First-principles data

Within r²SCAN+rVV10, elpasolite Cs2NaInCl6 is found to have a cell volume per atom of 29 A^3/atom.
GdNiZnGa3 [Pmma] was studied in r²SCAN+rVV10, where its ΔH_f equals -0.5 eV atom⁻¹.
Within r²SCAN+U, tetragonal Mg4Mn5(AsO4)6 [I-4, no. 82] (element: Mg) is found to have an average binding energy of the Mg atoms of 7.28 eV atom⁻¹, an average voltage for full Mg extraction of 3.64 V, a relative volume increase over the lattice with all magnesium extracted of 20.5 %, an energy above competing phases after complete Mg removal of 128 meV atom⁻¹ and a mean Mg extraction potential from full to zero Mg content of 3.64 V.
Within r²SCAN+U, orthorhombic CoMnFeO4 [Pnma, no. 62] is found to have a ΔH_f of -1.7 eV atom⁻¹.
Within r2SCAN meta-GGA, Na4WO5 [I4] is found to have a ρ_calc of 4.79 g/cc and an E_hull (compound itself excluded from the hull) of 28 meV atom⁻¹.
orthorhombic K2ReN3 [Cmc21, no. 36] was studied in DFT (PBE), where its ΔH_f equals -0.3 eV atom⁻¹.
Within r²SCAN+rVV10, Cs2KBiBr6 [P-1] is found to have a magnetic moment per atom of 0.0 μB per atom.
Within r²SCAN+D4, N2S3O2 [C2/c] is found to have a ρ_calc of 2.16 g/cc and an E_hull (compound itself excluded from the hull) of 313 meV atom⁻¹.
Within HSE06 hybrid DFT, tetragonal CoOsSbO6 [P42nm, no. 102] is found to have a HSE06 band gap of 0.70 eV.
monoclinic AlB3O6 [P21, no. 4] was studied in r²SCAN+rVV10, where its ΔH_f equals -2.7 eV atom⁻¹.
tetragonal TaCo2Ir [P4/mmm, no. 123] was studied in r2SCAN meta-GGA, where its cell volume per atom equals 13 A^3/atom.
CsLaCdTe3 [Cmcm] was studied in HSE06 hybrid DFT, where its computed energy band gap equals 2.5 eV.
Within DFT (PBE), rhombohedral Dy2PtAu3In2 [R3m, no. 160] is found to have a shear elastic modulus of 18.3 GPa and a Young's modulus E of 52 GPa.
Within r2SCAN meta-GGA, MnCoGa2 [I4/mmm] is found to have a ρ_calc of 8.04 g/cc, an energy of cohesion of 3.57 eV atom⁻¹ and a DOS at the Fermi level of 0.34 per eV per atom.
cubic LiNiZnGa [F-43m, no. 216] was studied in r2SCAN meta-GGA, where its ΔH_f equals -0.3 eV atom⁻¹.
NaBiV2O6 [P4mm] was studied in HSE06 hybrid DFT, where its computed energy band gap equals 3.0 eV.
monoclinic K2Ni(PO4)(OH) [P21/m, no. 11] was studied in r2SCAN meta-GGA, where its ΔH_f equals -2.0 eV atom⁻¹.
monoclinic ScVO3 [Cc, no. 9] was studied in r2SCAN meta-GGA, where its ΔH_f equals -3.2 eV atom⁻¹.
Within r²SCAN+rVV10, tetragonal Hg3Au2S4 [I-42m, no. 121] is found to have a ρ_calc of 8.29 g/cc, an E_hull (compound itself excluded from the hull) of 90 meV atom⁻¹ and an energy of cohesion of 2.55 eV atom⁻¹.
Within r2SCAN meta-GGA, KMnH3 [P63/mmc] is found to have a maximum local magnetic moment of 2.96 Bohr magnetons, a saturation magnetic polarisation J_s of 0.61 T, a magnitude of the spin polarisation of the Fermi-level density of states of 46 % and a magnetic energy difference ΔE = E_other − E_FM (lowest-energy other order) of 5 meV per magnetic atom.
Within r2SCAN meta-GGA, Mn9Pd10Pb [P4/m] is found to have a cell volume per atom of 15 A^3/atom.
tetragonal Ag2TiCl6 [P42/mnm, no. 136] was studied in r²SCAN+U+rVV10, where its cell volume per atom equals 24 A^3/atom.
cubic Rb2MoO4 [Fd-3m, no. 227] was studied in HSE06 hybrid DFT, where its computed energy band gap equals 6.1 eV.
Within HSE06 hybrid DFT, monoclinic Na3ScCl6 [P21/c, no. 14] is found to have a computed energy band gap of 5.6 eV.
tetragonal HfCdAs2 [P-4m2, no. 115] was studied in r2SCAN meta-GGA, where its ΔH_f equals -0.4 eV atom⁻¹.
Within HSE06 hybrid DFT, triclinic Ag3AuP6 [P-1, no. 2] is found to have a computed smallest valence-to-conduction band separation at the same k-point of 1.54 eV.
Within DFT (PBE), orthorhombic Cs10Pd3Pt2 [Immm, no. 71] is found to have a ρ_calc of 4.56 g/cc, an E_hull (compound itself excluded from the hull) of 36 meV atom⁻¹ and an energy of cohesion of 1.94 eV atom⁻¹.
Within r2SCAN meta-GGA, triclinic Zn2AlSn7 [P-1, no. 2] is found to have a ΔH_f of 0.0 eV atom⁻¹.
Within r²SCAN+rVV10, trigonal CaPtTeO6 [P312, no. 149] is found to have a cell volume per atom of 13 A^3/atom.
monoclinic Ta6AlGe [C2, no. 5] was studied in DFT (PBE), where its ΔH_f equals -0.2 eV atom⁻¹.
Within r²SCAN+rVV10, CdZn2F6 [R-3] is found to have a cell volume per atom of 12 A^3/atom.
TiSeS2 [P21/m] was studied in HSE06 hybrid DFT, where its computed energy band gap equals 1.1 eV.